With MS2, we obtain for H4MnO2BrCl [Cm] (remark: doubtful) an electron band mass of 2.49 m0. With mBJ, we obtain for Pb2ZrTiO6 [Amm2] (remark: doubtful) an electron band mass of 1.24 m0. Calculations on Ta2O5 [Cm] ([010], [001] shear strain component = +4.5%) with GGA-PBEsol yield an electron band mass of 2.72 m0. With rev-vdW-DF2, we obtain for GeSb2SeTe3 [R3m] (remark: doubtful: the gap is so narrow that the bands may be inverted) an electron band mass of 0.13 m0. Calculations on Sn3Ge5Se7Te [Pm] (+3.6% shear strain between [100] and [010]) with rev-vdW-DF2 (remark: doubtful: the k-points may have missed a band edge, or a crossing of bands) yield an electron band mass of 0.23 m0. Calculations on SnHfSi2O8 [C2] with GGA-PBE yield an electron band mass of 0.93 m0. With RPBE, we obtain for alpha-Si3N4 [P31c] (biaxially strained by +2.4% in the (10-10) plane, cell otherwise fixed) an electron band mass of 0.80 m0. When Si3N4 (amorphous) is measured, the electron mass is 0.5 m_e (film, approximate value). Calculations on InAlO3 [Cm] ((010)-plane biaxial strain: +1.6%) with GGA-PBEsol yield an electron band mass of 0.25 m0. With GGA-PBE, we obtain for Y2ScInN4 [R3m] ((0001)-plane biaxial strain: -4.5%) an electron band mass of 0.34 m0. With GFN1-xTB (tight binding), we obtain for WMoS2Se2 [P-6m2] an electron band mass of 0.59 m0. Calculations on RbPb2I5 [I4/mcm] (P = 4 GPa) with GGA-PBEsol yield an electron band mass of 0.34 m0. Calculations on Al2PAs [R3m] (+1.5% strain applied along the [0001] axis) with r2SCAN+D4 yield an electron band mass of 0.32 m0. Calculations on MoSSe [P63mc] (+1.6% strain applied along the [1-100] axis) with PBE+D3(BJ) (remark: doubtful) yield an electron band mass of 0.58 m0. Calculations on orthorhombic MgGeN2 [Pna21] (biaxially strained by -3% in the (001) plane, cell otherwise fixed) with LDA yield an electron band mass of 0.28 m0. With GGA-PBEsol, we obtain for an isolated sheet of InGaS2 an electron band mass of 0.21 m0. With GGA-PBEsol, we obtain for GeAl2O4 [Fd-3m] an electron band mass of 0.87 m0. With GGA-PBE, we obtain for RbLiSO [P3m1] an electron band mass of 0.97 m0. With vdW-DF-C09, we obtain for TiSnS4 [P3m1] (uniaxial ε_[11-20] = -2.25%, ε⊥ = 0) (remark: doubtful: the gap is so narrow that the bands may be inverted) an electron band mass of 0.65 m0. Calculations on hexagonal La2O2S [P-3m1] (biaxially strained by +2.4% in the (10-10) plane, cell otherwise fixed) with GGA-PBE (remark: doubtful) yield an electron band mass of 1.07 m0. Calculations on Sc2InGaO6 [P-3m1] with GGA-PBE yield an electron band mass of 0.29 m0. Calculations on rhombohedral BaTiO3 (-1.6% strain applied along the [0001] axis) with GGA-PBEsol (remark: doubtful) yield an electron band mass of 0.93 m0. Experiment gives BaTiO3 (P4mm) an electron mass of 6.5 m_e (n-type). Calculations on ZrSiO4 [P-4m2] (on the lattice of ZrTiO4) with GGA-PBEsol yield an electron band mass of 0.26 m0. Calculations on K2PbSnCl6 [P4/mmm] with PBE+SOC yield an electron band mass of 0.15 m0. Calculations on Ga2SiO5 [Pnma] with rSCAN yield an electron band mass of 0.35 m0. With r²SCAN, we obtain for CdPbSeTe [P3m1] an electron band mass of 0.35 m0. Calculations on marcasite FeS2 ((001)-plane biaxial strain: -1.5%) with GGA-PBE yield an electron band mass of 1.48 m0. Calculations on HfSnSiGeO8 [Imm2] with GGA-PBE yield an electron band mass of 0.30 m0. With GGA-PBE, we obtain for Be3CdO4 [I-42m] (on the lattice of Be3MgO4) an electron band mass of 0.40 m0. With r²SCAN, we obtain for Cd3ZnTe4 [Cm] ((001)-plane biaxial strain: +3%) an electron band mass of 0.09 m0. Calculations on YCl3 [P63/m] (-2.4% strain applied along the [0001] axis) with r²SCAN yield an electron band mass of 1.33 m0. Calculations on RbFeZr2O6 [Amm2] with r²SCAN (remark: not the ground state; doubtful) yield an electron band mass of 5.33 m0. With PBEsol+D3, we obtain for Al3B3N5P [P3m1] an electron band mass of 0.49 m0.